DFT results

## CuAl2 [I4/mcm], free-standing 1.91 nm diameter [001] nanowire, 96 atoms per repeat, as Al64Cu32, 300 K, current along the wire
DFT (r2SCAN) results
remark: not checked against measurements; the k-mesh may miscount a channel
ballistic conductance: 23.0 G₀
ballistic Landauer conductance per cross-sectional area G/A: 0.621 ×10¹⁵ S/m²
ratio of ballistic conductance per cross-sectional area to that of the bulk: 0.557
ratio of electrical conductivity to that of the bulk for a common constant relaxation time: 0.351

## Au [Fm-3m], freestanding NW (wire axis ∥ [100], D = 0.87 nm), 14 atoms per repeat, 300 K, current along the wire
PBEsol + non-self-consistent spin-orbit coupling on rescaled r2SCAN geometries results
remark: not checked against measurements; partly reconstructed from the ideal cut
ballistic conductance: 7.73 G₀
ballistic Landauer conductance per cross-sectional area G/A: 1.03 ×10¹⁵ S/m²
ratio of ballistic conductance per cross-sectional area to that of the bulk: 1.16
ratio of electrical conductivity to that of the bulk for a common constant relaxation time: 0.891

## NiAl [Pm-3m], freestanding NW (wire axis ∥ [110], D = 1.46 nm), 58 atoms per repeat, as Al29Ni29, 300 K, current along the wire
RPBE on rescaled r2SCAN geometries results
remark: not checked against measurements; a slightly lower magnetic state may exist
ballistic-limit conductance (chemical potential shift Δμ = -0.2 eV): 13.6 G₀
ballistic-limit conductance (chemical potential shift Δμ = -0.1 eV): 13.7 G₀
ballistic-limit conductance (chemical potential shift Δμ = +0.1 eV): 16.4 G₀
ballistic-limit conductance (chemical potential shift Δμ = +0.2 eV): 16.3 G₀

## W [Im-3m], free-standing 0.44 nm diameter [100] nanowire, 3 atoms per repeat, 300 K, current along the wire
PBEsol on rescaled r2SCAN geometries results
remark: not checked against measurements
ballistic conductance: 3.37 G₀
ballistic Landauer conductance per cross-sectional area G/A: 1.74 ×10¹⁵ S/m²
ratio of ballistic conductance per cross-sectional area to that of the bulk: 1.76
ratio of electrical conductivity to that of the bulk for a common constant relaxation time: 0.737
majority-spin fraction of the ballistic conductance: 38 %

## TiAl [P4/mmm], freestanding NW (wire axis ∥ [001], D = 0.78 nm), indices of the four-atom cell, 12 atoms per repeat, as Al6Ti6, 300 K, current along the wire
DFT (r2SCAN) results
remark: not checked against measurements; magnetic here, unlike the bulk, perhaps spuriously
ballistic-limit conductance (chemical potential shift Δμ = -0.2 eV): 3.85 G₀
ballistic-limit conductance (chemical potential shift Δμ = -0.1 eV): 2.02 G₀
ballistic-limit conductance (chemical potential shift Δμ = +0.1 eV): 3.05 G₀
ballistic-limit conductance (chemical potential shift Δμ = +0.2 eV): 4.52 G₀

## Ta [Im-3m], freestanding NW (wire axis ∥ [111], D = 0.75 nm), 7 atoms per repeat, 300 K, current along the wire
PBEsol + non-self-consistent spin-orbit coupling on rescaled r2SCAN geometries results
remark: not checked against measurements; functionals differ widely on its moments
ballistic conductance: 8.73 G₀
ballistic Landauer conductance per cross-sectional area G/A: 1.55 ×10¹⁵ S/m²
ratio of ballistic conductance per cross-sectional area to that of the bulk: 0.856
ratio of electrical conductivity to that of the bulk for a common constant relaxation time: 0.515

## Ir [Fm-3m], free-standing 0.65 nm diameter [100] nanowire, 9 atoms per repeat, 300 K, current along the wire
DFT (r2SCAN) results
remark: not checked against measurements; magnetic here, unlike the bulk, perhaps spuriously; functionals differ widely on its moments; its moments gain little, and may vanish with more k-points; a lower magnetic state may have been missed
ballistic-limit conductance (chemical potential shift Δμ = -0.2 eV): 4.26 G₀
ballistic-limit conductance (chemical potential shift Δμ = -0.1 eV): 3.75 G₀
ballistic-limit conductance (chemical potential shift Δμ = +0.1 eV): 4.05 G₀
ballistic-limit conductance (chemical potential shift Δμ = +0.2 eV): 4.34 G₀

## Al [Fm-3m], free-standing 0.59 nm diameter [111] nanowire, 12 atoms per repeat, 300 K, current along the wire
RPBE on rescaled r2SCAN geometries results
remark: not checked against measurements; partly reconstructed from the ideal cut
ballistic-limit conductance (chemical potential shift Δμ = -0.2 eV): 0.974 G₀
ballistic-limit conductance (chemical potential shift Δμ = -0.1 eV): 0.120 G₀
ballistic-limit conductance (chemical potential shift Δμ = +0.1 eV): 0.232 G₀
ballistic-limit conductance (chemical potential shift Δμ = +0.2 eV): 2.02 G₀

## CoSi2 [Fm-3m], freestanding NW (wire axis ∥ [110], D = 0.87 nm), 18 atoms per repeat, as Co6Si12, 300 K, current along the wire
PBEsol on rescaled r2SCAN geometries results
remark: not checked against measurements
ballistic-limit conductance (chemical potential shift Δμ = -0.2 eV): 8.04 G₀
ballistic-limit conductance (chemical potential shift Δμ = -0.1 eV): 6.49 G₀
ballistic-limit conductance (chemical potential shift Δμ = +0.1 eV): 5.03 G₀
ballistic-limit conductance (chemical potential shift Δμ = +0.2 eV): 5.13 G₀

## MoSi2 [I4/mmm], freestanding NW (wire axis ∥ [100], D = 1.65 nm), 51 atoms per repeat, as Mo17Si34, 300 K, current along the wire
PBEsol on rescaled r2SCAN geometries results
remark: not checked against measurements; functionals differ widely on its moments; its moments gain little, and may vanish with more k-points; the k-mesh may miscount a channel
ballistic-limit conductance (chemical potential shift Δμ = -0.2 eV): 8.37 G₀
ballistic-limit conductance (chemical potential shift Δμ = -0.1 eV): 8.30 G₀
ballistic-limit conductance (chemical potential shift Δμ = +0.1 eV): 7.03 G₀
ballistic-limit conductance (chemical potential shift Δμ = +0.2 eV): 7.03 G₀

## TiN [Fm-3m], freestanding NW (wire axis ∥ [111], D = 0.94 nm), 54 atoms per repeat, as Ti27N27, 300 K, current along the wire
PBEsol on rescaled r2SCAN geometries results
remark: not checked against measurements; functionals differ widely on its moments; the k-mesh may miscount a channel
ballistic-limit conductance (chemical potential shift Δμ = -0.2 eV): 2.99 G₀
ballistic-limit conductance (chemical potential shift Δμ = -0.1 eV): 3.37 G₀
ballistic-limit conductance (chemical potential shift Δμ = +0.1 eV): 1.20 G₀
ballistic-limit conductance (chemical potential shift Δμ = +0.2 eV): 2.52 G₀

## NiSi [Pnma], freestanding NW (wire axis ∥ [010], D = 1.28 nm), 36 atoms per repeat, as Ni18Si18, 300 K, current along the wire
PBEsol on rescaled r2SCAN geometries results
remark: not checked against measurements
ballistic conductance: 8.03 G₀
ballistic Landauer conductance per cross-sectional area G/A: 0.487 ×10¹⁵ S/m²
ratio of ballistic conductance per cross-sectional area to that of the bulk: 0.844
ratio of electrical conductivity to that of the bulk for a common constant relaxation time: 0.506

## TiSi2 [Fddd], freestanding NW (wire axis ∥ [100], D = 0.95 nm), with a the shortest axis and c the longest, 24 atoms per repeat, as Ti8Si16, 300 K, current along the wire
PBEsol on rescaled r2SCAN geometries results
remark: not checked against measurements; partly reconstructed from the ideal cut; functionals differ widely on its moments; its moments gain little, and may vanish with more k-points
ballistic conductance: 3.08 G₀
ballistic Landauer conductance per cross-sectional area G/A: 0.343 ×10¹⁵ S/m²
ratio of ballistic conductance per cross-sectional area to that of the bulk: 0.510
ratio of electrical conductivity to that of the bulk for a common constant relaxation time: 0.142

## CoSi [P2_13], freestanding NW (wire axis ∥ [100], D = 0.78 nm), 20 atoms per repeat, as Co10Si10, 300 K, current along the wire
RPBE on rescaled r2SCAN geometries results
remark: not checked against measurements; functionals differ widely on its moments; another spin state competes
ballistic conductance: 2.09 G₀
ballistic Landauer conductance per cross-sectional area G/A: 0.327 ×10¹⁵ S/m²
ratio of ballistic conductance per cross-sectional area to that of the bulk: 4.34
ratio of electrical conductivity to that of the bulk for a common constant relaxation time: 4.57
majority-spin fraction of the ballistic conductance: 51 %

## Rh [Fm-3m], free-standing 0.96 nm diameter [110] nanowire, 14 atoms per repeat, 300 K, current along the wire
PBEsol on rescaled r2SCAN geometries results
remark: not checked against measurements; functionals differ widely on its moments
ballistic conductance: 16.3 G₀
ballistic Landauer conductance per cross-sectional area G/A: 1.79 ×10¹⁵ S/m²
ratio of ballistic conductance per cross-sectional area to that of the bulk: 0.770
ratio of electrical conductivity to that of the bulk for a common constant relaxation time: 0.508
majority-spin fraction of the ballistic conductance: 44 %

## Os [P6_3/mmc], freestanding NW (wire axis ∥ [10-10], D = 0.87 nm), 20 atoms per repeat, 300 K, current along the wire
RPBE on rescaled r2SCAN geometries results
remark: not checked against measurements; functionals differ widely on its moments
ballistic conductance: 5.79 G₀
ballistic Landauer conductance per cross-sectional area G/A: 0.746 ×10¹⁵ S/m²
ratio of ballistic conductance per cross-sectional area to that of the bulk: 0.667
ratio of electrical conductivity to that of the bulk for a common constant relaxation time: 0.177

## RhAl [Pm-3m], freestanding NW (wire axis ∥ [100], D = 0.95 nm), 16 atoms per repeat, as Al8Rh8, 300 K, current along the wire
RPBE on rescaled r2SCAN geometries results
remark: not checked against measurements
ballistic conductance: 7.27 G₀
ballistic Landauer conductance per cross-sectional area G/A: 0.773 ×10¹⁵ S/m²
ratio of ballistic conductance per cross-sectional area to that of the bulk: 1.61
ratio of electrical conductivity to that of the bulk for a common constant relaxation time: 1.32

## TaN [P-6m2], freestanding NW (wire axis ∥ [10-10], D = 0.46 nm), 8 atoms per repeat, as Ta4N4, 300 K, current along the wire
DFT (r2SCAN) results
remark: not checked against measurements; partly reconstructed from the ideal cut; gapped, so only thermal carriers conduct and the value is very unsure
ballistic conductance: 0.000 G₀
ballistic Landauer conductance per cross-sectional area G/A: 0.000 ×10¹⁵ S/m²
ratio of ballistic conductance per cross-sectional area to that of the bulk: 0.0001
ratio of electrical conductivity to that of the bulk for a common constant relaxation time: 0.000

## Mo [Im-3m], freestanding NW (wire axis ∥ [100], D = 1.01 nm), 16 atoms per repeat, 300 K, current along the wire
PBEsol on rescaled r2SCAN geometries results
remark: not checked against measurements
ballistic conductance: 14.7 G₀
ballistic Landauer conductance per cross-sectional area G/A: 1.45 ×10¹⁵ S/m²
ratio of ballistic conductance per cross-sectional area to that of the bulk: 1.11
ratio of electrical conductivity to that of the bulk for a common constant relaxation time: 0.727

## RuAl [Pm-3m], free-standing 0.58 nm diameter [100] nanowire, 6 atoms per repeat, as Al3Ru3, 300 K, current along the wire
DFT (r2SCAN) results
remark: not checked against measurements; magnetic here, unlike the bulk, perhaps spuriously
ballistic conductance: 4.82 G₀
ballistic Landauer conductance per cross-sectional area G/A: 1.40 ×10¹⁵ S/m²
ratio of ballistic conductance per cross-sectional area to that of the bulk: 1.10
ratio of electrical conductivity to that of the bulk for a common constant relaxation time: 0.967
majority-spin fraction of the ballistic conductance: 41 %

## Ag [Fm-3m], free-standing 0.46 nm diameter [100] nanowire, 4 atoms per repeat, 300 K, current along the wire
DFT (r2SCAN) results
remark: not checked against measurements
ballistic conductance: 3.00 G₀
ballistic Landauer conductance per cross-sectional area G/A: 1.38 ×10¹⁵ S/m²
ratio of ballistic conductance per cross-sectional area to that of the bulk: 1.61
ratio of electrical conductivity to that of the bulk for a common constant relaxation time: 1.07

## Ru [P6_3/mmc], freestanding NW (wire axis ∥ [0001], D = 0.99 nm), 24 atoms per repeat, 300 K, current along the wire
PBEsol on rescaled r2SCAN geometries results
remark: not checked against measurements; functionals differ widely on its moments
ballistic-limit conductance (chemical potential shift Δμ = -0.2 eV): 11.7 G₀
ballistic-limit conductance (chemical potential shift Δμ = -0.1 eV): 9.49 G₀
ballistic-limit conductance (chemical potential shift Δμ = +0.1 eV): 12.6 G₀
ballistic-limit conductance (chemical potential shift Δμ = +0.2 eV): 13.5 G₀

## IrAl [Pm-3m], free-standing 0.96 nm diameter [100] nanowire, 16 atoms per repeat, as Al8Ir8, 300 K, current along the wire
RPBE on rescaled r2SCAN geometries results
remark: not checked against measurements
ballistic-limit conductance (chemical potential shift Δμ = -0.2 eV): 8.97 G₀
ballistic-limit conductance (chemical potential shift Δμ = -0.1 eV): 8.89 G₀
ballistic-limit conductance (chemical potential shift Δμ = +0.1 eV): 6.65 G₀
ballistic-limit conductance (chemical potential shift Δμ = +0.2 eV): 6.69 G₀

## RhSi [P213], free-standing 0.86 nm diameter [110] nanowire, 30 atoms per repeat, as Rh15Si15, 300 K, current along the wire
RPBE on rescaled r2SCAN geometries results
remark: not checked against measurements; functionals differ widely on its moments; the k-mesh may miscount a channel
ballistic conductance: 1.42 G₀
ballistic Landauer conductance per cross-sectional area G/A: 0.185 ×10¹⁵ S/m²
ratio of ballistic conductance per cross-sectional area to that of the bulk: 1.78
ratio of electrical conductivity to that of the bulk for a common constant relaxation time: 0.804